Computed values

crystal; case; method; remark; NQCC C_Q for ¹⁷O [MHz]; EFG tensor asymmetry
amorphous In-Ga oxide (In:Ga = 1:1); "O atom (bonded to 2 In and 1 Ga; 3.05 Å from the defect) at an O vacancy (charge +2; the missing O was bonded to 1 In and 3 Ga; nearest metals In at 2.0 Å, Ga at 2.3 Å, Ga at 2.5 Å, Ga at 2.6 Å and Ga at 2.9 Å)"; DFT-r2SCAN; "such values missed their lab check; a learned potential made the glass"; 6.10; 0.42